OH-terminated amorphous HfO$_{2}$ (6.7 OH nm⁻²), tris(cyclopentadienyl)lanthanum adsorbed on a full inhibitor layer of aniline (bound by aniline + OH* → C6H6N* + H2O; 4.2 per nm²), 1.19 nm² cell; transition-state theory on rev-vdW-DF2//r²SCAN+rVV10 (remark: not checked against measurements; one patch of a glass that a learned potential made; with estimated vibrations); E$_{a}$(molecular desorption, 250 °C) in the Arrhenius rate law 0.65 eV; log10[k$_{des}$,mol (s⁻¹)] at 150 °C 9.8; log10[k$_{des}$,mol (s⁻¹)] at 250 °C 11.3; log10[k$_{des}$,mol (s⁻¹)] at 350 °C 12.3